DFT results

| compound | symmetry | system | functional | remark | result |
|---|---|---|---|---|---|
| NaLaIn2I6 | R3 | - | PET-OMat-S (machine-learned potential) | - | shear modulus (Hill average) 3.83 GPa; Young's modulus (Hill average) 10.29 GPa; elastic constant C11 16.78 GPa; elastic constant C12 9.95 GPa; elastic constant C13 8.29 GPa; elastic constant C33 13.21 GPa |
| Li₂CdGeS₃Se | Cm, no. 8 | - | r2SCAN | - | shear modulus (Hill average) 18.80 GPa; Young's modulus (Hill average) 49.16 GPa; Poisson's ratio (Hill average) 0.308; longitudinal speed of sound in a polycrystal 4.373 km/s; transverse speed of sound in a polycrystal 2.305 km/s |
| ordered AuAl₀.₅Ga₀.₅S₀.₅Se₁.₅ | P1, no. 1 | - | PET-MAD-S 1.6 (machine-learned potential) | - | shear modulus (Hill average) 15.17 GPa; Young's modulus (Hill average) 38.49 GPa; Poisson's ratio (Hill average) 0.269; longitudinal speed of sound in a polycrystal 2.698 km/s; transverse speed of sound in a polycrystal 1.517 km/s; elastic Debye temperature 174.4 K |
| V₃GaC | Pm3̄m, no. 221 | at the lattice parameters of Ti₃GaC | PET-OMat-S (machine-learned potential) | - | shear modulus (Hill average) 24.06 GPa; Young's modulus (Hill average) 67.80 GPa; elastic constant C11 184.7 GPa; elastic constant C12 93.78 GPa; elastic constant C44 15.26 GPa; Poisson's ratio (Hill average) 0.409 |
| 1T-Sc₂CCl₂ | P3̄m1, no. 164 | - | rVV10 | - | shear modulus (Hill average) 27.15 GPa; Young's modulus (Hill average) 68.95 GPa; elastic constant C11 167.8 GPa; elastic constant C12 43.07 GPa; elastic constant C13 13.01 GPa |
| Y₂Au₂ZnHg₂ | P1̄, no. 2 | P1̄ atomic arrangement with 75% mixed pairs | PET-MAD-S 1.6 (machine-learned potential) | - | shear modulus (Hill average) 23.81 GPa; Young's modulus (Hill average) 64.99 GPa; highest zone-centre vibration of the computed cell 179.7 cm⁻¹; Poisson's ratio (Hill average) 0.365; longitudinal speed of sound in a polycrystal 3.139 km/s; transverse speed of sound in a polycrystal 1.447 km/s |
| ordered BCl₀.₅Br₂.₅ | Pm, no. 6 | - | PET-MAD-S 1.6+D3(BJ) (machine-learned potential) | - | shear modulus (Hill average) 4.39 GPa; Young's modulus (Hill average) 11.15 GPa; Poisson's ratio (Hill average) 0.270 |
| TaW₂Mo₃Co₇ | R3m, no. 160 | - | PET-OMat-S (machine-learned potential) | - | shear modulus (Hill average) 108.5 GPa; Young's modulus (Hill average) 281.3 GPa; elastic constant C11 399.6 GPa; elastic constant C12 168.8 GPa; elastic constant C13 131.7 GPa; elastic constant C33 409.7 GPa |
| ScMn₂Zn₄ | I4/mmm, no. 139 | - | MACE-MPA-0 (machine-learned potential) | not the ground state | shear modulus (Hill average) 40.11 GPa; Young's modulus (Hill average) 99.62 GPa; elastic constant C11 127.8 GPa; elastic constant C12 63.59 GPa; elastic constant C13 32.56 GPa; elastic constant C33 87.58 GPa |
| Ga₂SnSi₃O₁₁ | P1, no. 1 | - | MACE-MPA-0+D3(BJ) (machine-learned potential) | - | shear modulus (Hill average) 27.92 GPa; Young's modulus (Hill average) 70.52 GPa; Poisson's ratio (Hill average) 0.263 |
| ordered Ge₀.₁₂₅Si₀.₈₇₅ | P4̄m2, no. 115 | - | PET-OMAD-S (machine-learned potential) | - | shear modulus (Hill average) 49.33 GPa; Young's modulus (Hill average) 124.0 GPa; elastic constant C11 158.2 GPa; elastic constant C12 36.10 GPa; elastic constant C13 61.11 GPa; elastic constant C33 132.4 GPa |
| Ti₃Pd₄Si₄ | Immm, no. 71 | - | PET-OMat-S (machine-learned potential) | - | shear modulus (Hill average) 66.65 GPa; Young's modulus (Hill average) 175.1 GPa; Poisson's ratio (Hill average) 0.314; longitudinal speed of sound in a polycrystal 6.032 km/s; transverse speed of sound in a polycrystal 3.142 km/s; elastic Debye temperature 422.2 K |
| Cs3RbOBr2 | Immm | - | PBEsol | - | shear modulus (Hill average) 5.40 GPa; Young's modulus (Hill average) 14.26 GPa; Poisson's ratio (Hill average) 0.321; longitudinal speed of sound in a polycrystal 2.285 km/s; transverse speed of sound in a polycrystal 1.173 km/s |
| Cr₄TiSe₈ | P3̄m1, no. 164 | - | SevenNet-l3i5 (machine-learned potential) | - | shear modulus (Hill average) 28.40 GPa; Young's modulus (Hill average) 71.12 GPa; elastic constant C11 90.82 GPa; elastic constant C12 32.81 GPa; elastic constant C13 29.57 GPa; elastic constant C33 69.17 GPa |
| Cs₅AuAs₂ | R3̄m, no. 166 | - | r2SCAN | - | shear modulus (Hill average) 6.04 GPa; Young's modulus (Hill average) 16.20 GPa; elastic constant C11 29.45 GPa; elastic constant C12 15.37 GPa; elastic constant C13 6.00 GPa |
| In₇N₂PAs₄ | Imm2, no. 44 | - | PET-OMAD-S+D3(BJ) (machine-learned potential) | - | shear modulus (Hill average) 29.09 GPa; Young's modulus (Hill average) 77.47 GPa; Poisson's ratio (Hill average) 0.332; Vickers hardness (empirical estimate) 4.393 GPa; longitudinal speed of sound in a polycrystal 4.383 km/s; transverse speed of sound in a polycrystal 2.200 km/s |
| LiO₂Br | P4₂/ncm, no. 138 | at the lattice parameters of LiO₂Cl | SevenNet-l3i5+D3(BJ) (machine-learned potential) | - | shear modulus (Hill average) 11.89 GPa; Young's modulus (Hill average) 32.82 GPa; elastic constant C11 55.85 GPa; elastic constant C12 44.75 GPa; elastic constant C13 40.18 GPa; elastic constant C33 50.26 GPa |
| HfVO₄ | C2/m, no. 12 | - | PET-OMat-S (machine-learned potential) | - | shear modulus (Hill average) 52.25 GPa; Young's modulus (Hill average) 140.7 GPa; Poisson's ratio (Hill average) 0.346; longitudinal speed of sound in a polycrystal 6.049 km/s; transverse speed of sound in a polycrystal 2.936 km/s; elastic Debye temperature 413.6 K |
| Ca₃Al₃Ge₂NbO₁₄ | P321, no. 150 | - | PBEsol | - | shear modulus (Hill average) 38.31 GPa; Young's modulus (Hill average) 102.7 GPa; elastic constant C11 138.9 GPa; elastic constant C12 82.41 GPa; elastic constant C13 75.99 GPa |
| half-Heusler ScNiSb | F-43m | - | AM05+U | - | shear modulus (Hill average) 70.08 GPa; Young's modulus (Hill average) 174.7 GPa; elastic constant C11 218.3 GPa; elastic constant C12 63.02 GPa; elastic constant C44 65.45 GPa; Poisson's ratio (Hill average) 0.246 |
| ZrAg2Ga | Fm-3m | - | MACE-MPA-0 (machine-learned potential) | - | shear modulus (Hill average) 23.22 GPa; Young's modulus (Hill average) 65.32 GPa; elastic constant C11 127.7 GPa; elastic constant C12 111.0 GPa; elastic constant C44 44.66 GPa; Poisson's ratio (Hill average) 0.407 |
| CoNiCu₃ | Imm2, no. 44 | - | SevenNet-l3i5 (machine-learned potential) | - | shear modulus (Hill average) 65.31 GPa; Young's modulus (Hill average) 176.6 GPa; Poisson's ratio (Hill average) 0.352; longitudinal speed of sound in a polycrystal 5.631 km/s; transverse speed of sound in a polycrystal 2.690 km/s; elastic Debye temperature 400.9 K |
| ordered Rb₂Cd₀.₅Zn₀.₅Sn | C2/m, no. 12 | - | SG4 | - | shear modulus (Hill average) 6.70 GPa; Young's modulus (Hill average) 17.20 GPa; Poisson's ratio (Hill average) 0.284; longitudinal speed of sound in a polycrystal 2.361 km/s; transverse speed of sound in a polycrystal 1.297 km/s |
| InS | P-3m1 | - | rev-vdW-DF2 | - | shear modulus (Hill average) 16.81 GPa; Young's modulus (Hill average) 42.18 GPa; elastic constant C11 77.55 GPa; elastic constant C12 22.68 GPa; elastic constant C13 14.13 GPa |
| MgCdPt₃Si | R3m, no. 160 | - | PET-OMAD-S (machine-learned potential) | - | shear modulus (Hill average) 66.24 GPa; Young's modulus (Hill average) 175.3 GPa; elastic constant C11 272.2 GPa; elastic constant C12 120.1 GPa; elastic constant C13 98.93 GPa; elastic constant C33 308.8 GPa |
| Cs₂PtBi₂ | Cmcm, no. 63 | at the lattice parameters of Cs₂PtSb₂ | MACE-MPA-0 (machine-learned potential) | - | shear modulus (Hill average) 8.23 GPa; Young's modulus (Hill average) 21.90 GPa; Poisson's ratio (Hill average) 0.330; longitudinal speed of sound in a polycrystal 2.136 km/s; transverse speed of sound in a polycrystal 1.076 km/s; elastic Debye temperature 104.2 K |
| Mn2V3AlS8 | R-3m | - | PET-OMat-S (machine-learned potential) | - | shear modulus (Hill average) 18.00 GPa; Young's modulus (Hill average) 50.09 GPa; elastic constant C11 96.43 GPa; elastic constant C12 69.33 GPa; elastic constant C13 58.38 GPa; elastic constant C33 130.4 GPa |
| CaAuF₅ | P1̄, no. 2 | - | SevenNet-0 (machine-learned potential) | - | shear modulus (Hill average) 9.70 GPa; Young's modulus (Hill average) 23.67 GPa; Poisson's ratio (Hill average) 0.220; longitudinal speed of sound in a polycrystal 2.547 km/s; transverse speed of sound in a polycrystal 1.526 km/s; elastic Debye temperature 188.7 K |
| LuBiK₂F₈ | P4/mmm, no. 123 | - | SevenNet-0 (machine-learned potential) | - | shear modulus (Hill average) 28.80 GPa; Young's modulus (Hill average) 74.47 GPa; elastic constant C11 117.0 GPa; elastic constant C12 48.71 GPa; elastic constant C13 30.00 GPa; elastic constant C33 95.23 GPa |
| Co4Cu3 | I4/mmm | - | PET-OMat-S (machine-learned potential) | - | shear modulus (Hill average) 70.95 GPa; Young's modulus (Hill average) 186.3 GPa; elastic constant C11 281.9 GPa; elastic constant C12 77.42 GPa; elastic constant C13 143.3 GPa; elastic constant C33 205.1 GPa |
| TiTa₂Al₂ | P4/mbm, no. 127 | at the lattice parameters of TiMo₂Al₂ | SevenNet-l3i5 (machine-learned potential) | doubtful: it relaxed to a cell whose proportions differ from the given one's by over 8% | shear modulus (Hill average) 75.22 GPa; Young's modulus (Hill average) 200.8 GPa; elastic constant C11 255.7 GPa; elastic constant C12 166.1 GPa; elastic constant C13 181.8 GPa; elastic constant C33 250.8 GPa |
| Mo3Ag4Cu | P2/m | - | EAM (force field) | doubtful: it relaxed to a cell whose proportions differ from the given one's by over 8% | shear modulus (Hill average) 34.30 GPa; Young's modulus (Hill average) 94.64 GPa; Poisson's ratio (Hill average) 0.380; longitudinal speed of sound in a polycrystal 4.277 km/s; transverse speed of sound in a polycrystal 1.885 km/s; elastic Debye temperature 247.2 K |